Crystal  Symmetry  Case  Functional  Remark  Mean outward shift of the defect site's first shell of neighbours [Å]  Largest shift of a host atom [Å]
Ti3Mo2Cu  P4/mmm, no. 123  neutral Mo vacancy, 24-atom cell  r²SCAN  -  0.006  0.054
HfZrGe2O8  Pm  neutral Zr-on-Hf antisite, 48-atom cell  HSE06  -  0.008  0.014
In6N5As  P3m1, no. 156  neutral In vacancy (site 2 of 6), 36-atom cell  r²SCAN  -  -0.294  2.396
CoNiCr4S8  I-4m2, no. 119  neutral Ni on the S site (next to 1 Co and 3 Cr), 28-atom cell  PBEsol  doubtful  0.126  0.403
Ru2RhCo3Al6  Pm, no. 6  neutral Al on the Ru site (site 1 of 2), 36-atom cell  r²SCAN  -  0.099  0.120
LaScAl2  Fm-3m, no. 225  neutral La vacancy, 32-atom cell  r²SCAN  -  -0.633  0.633
Mg2ZnO3  Cmmm, no. 65  neutral O vacancy (site 2 of 4), 48-atom cell  r²SCAN  -  -0.042  0.403
TaWSi4  C2/m  neutral Ta vacancy, 36-atom cell  r²SCAN  -  -0.064  0.138
Hf3C2Sb  P63/mmc  neutral Sb-on-Hf antisite (3-fold site), 48-atom cell  r²SCAN  -  0.093  0.099
CdZn6Se7  R3m, no. 160  neutral Se vacancy (site 6 of 7), 42-atom cell  r²SCAN  -  -0.085  0.896
RhPtCu2  P4/mmm, no. 123  neutral Rh vacancy, 32-atom cell  r²SCAN  -  -0.049  0.070
AuSn3  C2  neutral Au vacancy (site 3 of 3), 32-atom cell  PBEsol  -  -0.093  0.424